First-principles data

| Formula | Symmetry | System | Method | Calculated absorption onset offset E_onset − Eg [eV] | 589 nm refractive index | Birefringence Δn at 589 nm | experimental value |
|---|---|---|---|---|---|---|---|
| alpha-MnB2O4 | - | gap: HSE06, wavelength: 589, thickness: 500 | an independent-particle absorption spectrum (r²SCAN+U, shifted to HSE06's gap) | 0.24 | 1.77 | 0.021 | - |
| BaGe2O5 | Cmce | gap: HSE06, wavelength: 589, thickness: 500 | an independent-particle absorption spectrum (r²SCAN, shifted to HSE06's gap) | 0.30 | 1.92 | 0.031 | - |
| beta-GaS | - | gap: HSE06, wavelength: 589, thickness: 500 | an independent-particle absorption spectrum (r²SCAN+rVV10, shifted to HSE06's gap) | 0.51 | 2.63 | 0.021 | refractive index = 2.715 (at 633 nm) |
| Cd2Ge2AsP3 | C2 | gap: HSE06, wavelength: 589, thickness: 500 | an independent-particle absorption spectrum (r²SCAN, shifted to HSE06's gap) | 0.22 | 3.97 | 0.070 | - |
| BaCuScS3 | Cmcm | gap: HSE06, wavelength: 589, thickness: 500 | an independent-particle absorption spectrum (r²SCAN, shifted to HSE06's gap) | 0.69 | 2.77 | 0.188 | - |
| Ca3Ti2O7 | Cmc21 | gap: HSE06, wavelength: 589, thickness: 500 | an independent-particle absorption spectrum (r²SCAN, shifted to HSE06's gap) | 0.14 | 2.17 | 0.036 | refractive index = 2.22 (at 589 nm, greatest principal value, annealed at 1200 C) |
| PdSeO3 | C2/m | gap: HSE06, wavelength: 589, thickness: 500 | an independent-particle absorption spectrum (r²SCAN+rVV10, shifted to HSE06's gap) | 0.78 | 2.27 | 0.347 | - |
| Li23CuNb8O32 | Cm | gap: HSE06, wavelength: 589, thickness: 500 | an independent-particle absorption spectrum (r²SCAN, shifted to HSE06's gap) | 0.16 | 2.02 | 0.051 | - |